Within DFT-HSE06, a complex of a tin dopant on a gallium site and a vacancy on the gallium sublattice (Sn_Ga–V_Ga) in wurtzite gallium nitride (P6_3mc) (charge 0, spin 1, about Cs symmetry, nucleus: Ga with 4 N at 1.92 to 1.96 Å, 1.92 Å from the atom with the most spin, mean of 2 alike) (remark: the isotropic part lacks core polarization) is found to have a ⁶⁹Ga isotropic hyperfine coupling of -51.8 MHz and a ⁶⁹Ga anisotropic hyperfine parameter b (A∥ = a + 2b) of 0.47 MHz.